Calculated properties

- In-doped layered hexagonal GaN (16.7% of cation sites, layers held flat), -3% biaxial strain relative to the wurtzite phase's (0001) plane, one Ga40In8N48 SQS cell: r2SCAN (remark: not checked against measurements) total energy relative to the wurtzite-structure film 637.1 meV per formula unit
- AlH2(iPr-amd) adsorbed on Al/Ni-terminated NiAl(110), iPr-amd: N,N'-diisopropylacetamidinate: detailed balance with unit sticking on r²SCAN+rVV10//rev-vdW-DF2 (remark: the same calculation in rev-vdW-DF2 missed its lab check on binding energies) lg(k_des/s⁻¹) at T = 400 °C -2.1
- amorphous multicomponent oxide with In, Ga and Zn cations in a mole ratio of 2:1:2, O atom (bonded to 1 In, 2 Ga and 1 Zn; 3.52 Å from the defect) at interstitial H (charge +1; as a hydroxyl; nearest metals Ga at 2.4 Å, Zn at 2.4 Å, Ga at 2.9 Å, Zn at 3.0 Å and In at 3.3 Å): LAK on r²SCAN geometries (remark: such values missed their lab check; a learned potential made the glass; the sign means little, as η is near 1) C_Q(¹⁷O) -1.79 MHz
- β-Si3N4(0001) with 6.0 NH2 and 6.0 NH per nm², etch step (*N)SiF3 + HF(g) + HF(g) → *NH + HF(g) + SiF4(g) (HF breaking the last Si-N back bond, with a second HF as the proton's relay; once the site has reacted with 2 HF; the site also has a dative bond), 1.50 nm² cell: r²SCAN+rVV10 (remark: not checked against measurements; the reference surface relaxed to a lower form) reaction energy ΔE = E(separated products) − E(separated reactants) -0.62 eV, energy of the adsorbed product state with respect to the separated reactants -2.08 eV, ΔE_des for both gaseous products 1.46 eV
- Si-H cleavage, SiH2(CH3)-H cluster for H-rich SiC or SiCO, HF2⁻, aqueous, adduct-free direct alternative to the lowest reaction path identified, at 1 M etchant with 3 more explicit waters: DLPNO-CCSD(T)/CBS//B3LYP-D4 plus ωB97M-V/SMD solvation (remark: this method missed its lab check) overall free-energy barrier ΔG‡ (25 °C, largest climb from the reactants or any earlier minimum) 90.8 kJ mol⁻¹
- hydroxylated m-HfO2(-111) with 2.3 terminal OH, 2.3 bridging OH and 2.3 H2O per nm², Hf atom (bonded to 4 Cl, and to 2 O of the surface) of intact adsorbed HfCl4, adsorbate coverage of 0.76 per nm²: HSE06 ΔSCF on r²SCAN+rVV10 geometries (remark: its lab check passed, but had no case like this; its calibration, in a metal, may not carry over; a bond of the surface opens; less sure for a transition metal in a compound) Hf 4f7/2 core ionization energy (relative to the vacuum level of the surface with no adsorbate, calibrated using one experimental peak) 21.98 eV
- Ru (P6_3/mmc), randomly distributed substitutional Zr on Ru sites, 3.1 for every 100 atomic sites of the perfect crystal: PBEsol typical Zr–Zr nearest-neighbor distance 3.70 Å, typical separation of Zr from its nearest Ru neighbour 2.68 Å, typical Ru–Ru nearest-neighbor distance 2.60 Å
- zinc-blende GaP (F-43m), O on P's site next to Si on Ga's site, charge +1, spin 1/2, about Cs symmetry, nucleus: Ga with 4 P at 2.36 to 2.38 Å, 3.8 Å from the atom with the most spin, mean of 2 alike: HSE06 (remark: this charge is never the stable one; the isotropic part lacks core polarization) smallest-magnitude principal value of the ⁶⁹Ga hyperfine tensor 48.3 MHz, intermediate-magnitude principal value of the ⁶⁹Ga hyperfine tensor 49.3 MHz, gallium-69 hyperfine parameter along the principal axis of strongest coupling 57.7 MHz
- TaN (P-6m2), dissolved Os, rich limits set by the pure elements or spontaneous vacancies, ignoring other compounds: PBEsol on r²SCAN geometries (remark: the same calculation in r2SCAN missed its lab check) activation energy for Ta-vacancy-mediated diffusion at equilibrium under Ta-rich conditions, referenced to the most stable site 6.34 eV, equilibrium activation energy for diffusion by the Ta vacancy mechanism, relative to its most stable site (N-rich limit) 3.68 eV
- bare InP(110) surface with no adsorbates, band of the Hf-P stretch of P bonded to Hf and three In (mixed with the symmetric Hf-Cl stretch of Cl bonded to Hf and In; motion of the slab's own bonds; one mode per cell) at the reacting site after the step HfCl4 → HfCl3* + Cl*, 1.5 nm² per periodic cell: PBEsol (remark: the product may have lower forms) harmonic vibrational frequency 357 cm-1
- amorphous indium gallium oxide with an atomic In:Ga ratio of 1:1, In atom (bonded to 6 O at 2.09 to 2.29 Å), quenched sample no. 8, free of defects: r2SCAN (remark: such values missed their lab check, which had only other elements; a learned potential made the glass) ¹¹⁵In quadrupolar coupling constant C_Q -136 MHz, EFG tensor asymmetry 0.41
- GaN(10-10) (clean surface), Si atom (in H2ISi; bonded to 2 H and I, and to N of the surface) of reacted SiH2I2 (split into H2ISi (on Ga and N) and I (on Ga)), adsorbate coverage of 1.01 per nm²: PBEsol ΔSCF on r²SCAN+rVV10 geometries (remark: not checked against measurements; other products may be lower) Si 2p3/2 binding energy minus that of Si coordinated by 2 H and 2 I in gas-phase SiH2I2 -1.55 eV
- H_i close to the Si(111)–Si3N4 boundary, site in a-Si3N4 at 0.8 Å from interface no. 2, bound to 1 N in the +1 state and to 1 Si in the -1 state: HISS (remark: one site in one model; shallow levels aren't counted; the H stays a proton, with its electrons on the stack's own atoms) thermodynamically stable charge state with the Fermi level at the Si valence band maximum 1 e, equilibrium charge state at EF = EC in Si -1 e
- reaction MoF5(g) + H2(g) + NH3(g) → MoN(s) + 5 HF(g): RPBE//rev-vdW-DF2 (remark: this method missed its lab check, putting depositions too far uphill) electronic reaction energy ΔEr 1.03 eV, Gibbs free energy change at 200 °C for gaseous reactants and products each at 1 bar -0.02 eV, Gibbs free energy change at 300 °C for gaseous reactants and products each at 1 bar -0.25 eV, Gibbs free energy change at 400 °C for gaseous reactants and products each at 1 bar -0.47 eV
- gas-phase ligand exchange between SnH(CH3)3 and SiH4 to form SnH2(CH3)2 and SiH3CH3: transition-state theory with Eckart tunneling on CCSD(T)//ωB97X-D3(BJ) (remark: not checked against measurements; its basis overbinds saddles with such heavy atoms, so the barrier is probably too low) log₁₀ of the second-order rate constant (cm³ molecule⁻¹ s⁻¹) in the infinite-pressure limit at 100 °C -50.3, log₁₀ of the second-order rate constant (cm³ molecule⁻¹ s⁻¹) in the infinite-pressure limit at 200 °C -42.4, log₁₀ of the second-order rate constant (cm³ molecule⁻¹ s⁻¹) in the infinite-pressure limit at 300 °C -37.2, log₁₀ of the second-order rate constant (cm³ molecule⁻¹ s⁻¹) in the infinite-pressure limit at 400 °C -33.6
- gold at the Σ9 (221)[1-10] symmetric tilt grain boundary in bcc molybdenum, Mo substitutional site, 0.8 Å off the boundary plane, 1 solute/0.89 nm²: r2SCAN (remark: this method missed its lab check) energy of the segregated solute minus that of the solute on a substitutional site in bulk Mo -1.52 eV